Simulation summary

rhombohedral indium(III) fluoride (InF₃) (space group R3̄c), hole carriers
functional: HSE06+SOC
maximum PF/τ at 600 K: 38 ×10¹⁰ W/(m K² s)
maximum PF/τ at 900 K: 35 ×10¹⁰ W/(m K² s)

trigonal KAg₂FeV₂O₈ (space group P3̄)
functional: r²SCAN+SOC
μ_orb of Fe (spins ∥ [0.03 0.02 1]): 0.013 μ_B
μ_orb of Fe (spins ∥ [1 0 −0.01]): 0.016 μ_B

monoclinic CsRbAs₂S₄ (space group C2)
functional: r²SCAN+rVV10 shifted to the HSE06 gap
νd: 7.1

spinel iron chromium sulfide
functional: r2SCAN
spin splitting between the valence band edges: 0.45 eV
E_CBM(opposite spin) − E_CBM: 0.40 eV

monoclinic Ca₂MnN₂ (space group C2/m)
functional: r2SCAN
maximum magnon velocity v_max: 36 km/s

Ti6MnAl2 (space group P-62m)
functional: r2SCAN
Weiss temperature θW: 7.3 K

Sr2RhPt3Sb4 (space group P-4m2)
functional: r2SCAN
rhodium electric field gradient (Vzz): 1.03 ×10²¹ V/m²

Sr2GaNbO6 (space group I4/m), Ti on Nb's site, in the growth that favours it most
functional: r²SCAN with HSE06 band edges
defect formation energy with EF halfway between the VBM and CBM: -0.24 eV

cubic Co₂₁Sn₂B₆ (space group Fm3̄m), neutral missing tin atom, Sn-rich regime
functional: r2SCAN
remark: ends as Co on Sn's site, 4.5 Å from a vacancy of Co
change in total magnetic moment: 0.5 μ_B

orthorhombic Pt₂AgB (space group Cmcm)
functional: r2SCAN
B quadrupolar coupling magnitude: 0.273 MHz
highest pure quadrupole resonance frequency of boron: 0.138 MHz

tetragonal Sc₄RuAg (space group P4/mmm)
functional: r2SCAN
total DOS at the Fermi energy: 0.65 per eV per atom
γ_band: 9.24 mJ/(mol K²)

triclinic Ba₃(VO)₂(PO₄)₄ (space group P1̄), oxygen interstitial, in equilibrium with the competing phases the host would decompose into
functional: r²SCAN with HSE06 band edges
formation energy in the +2 charge state with the Fermi level at the valence band maximum: 0.89 eV

rhombohedral LiIrF₆ (space group R3̄)
functional: r2SCAN
EFG asymmetry parameter η at the Li site: 0.34
iridium electric field gradient (Vzz): 45.4 ×10²¹ V/m²
EFG asymmetry parameter η at the Ir site: 0.10

LiI (space group Fm-3m)
functional: PBEsol
ω_max(Γ) with LO-TO splitting: 285 cm^-1
Γ-point LO phonon wavenumber: 285 cm^-1

Sr2CaTe3 (space group P-3m1), holes
functional: HSE06+SOC
thermopower S with 1e+18 carriers/cm³ at 300 K: 452 μV K⁻¹
thermopower S with 1e+19 carriers/cm³ at 300 K: 259 μV K⁻¹
thermopower S with 1e+20 carriers/cm³ at 300 K: 97 μV K⁻¹
thermopower S with 1e+21 carriers/cm³ at 300 K: 21 μV K⁻¹

BaRhZn (space group P4/nmm)
functional: r2SCAN
zinc electric field gradient (Vzz): 5.48 ×10²¹ V/m²
Zn quadrupolar coupling magnitude: 16.2 MHz
highest pure quadrupole resonance frequency of zinc: 4.85 MHz